Computed values

crystal & symmetry & system & functional & largest displacement of a host atom [angstrom] \\
\hline
tetragonal Zr2PbO2 & I4/mmm, no. 139 & B(i)⁰, supercell size: 25 atoms & r2SCAN & 0.556 \\
tetragonal Pt6ZnSb & P4/mmm, no. 123 & C(i)⁰, supercell size: 32 atoms & r2SCAN & 0.426 \\
Ba3Hf2VO9 & P-3m1 & neutral V interstitial, 30-atom cell & r2SCAN & 0.590 \\
triclinic VS2N3Br2 & P-1, no. 2 & Xe(i)⁰, supercell size: 32 atoms & r2SCAN+D3(BJ) & 0.803 \\
tetragonal Ba2Ca4Bi3F2 & I4/mmm, no. 139 & H(i)⁰, supercell size: 33 atoms & r2SCAN & 0.173 \\
Ge3Si2 & I41/amd & neutral Ge interstitial, 30-atom cell & r2SCAN & 1.427 \\
Sr2RuGaN & P4/mmm & neutral Sr vacancy, 30-atom cell & r2SCAN & 1.441 \\
monoclinic Ga2AlN2As & Pm, no. 6 & As(i)⁰, supercell size: 24 atoms & r2SCAN & 1.792 \\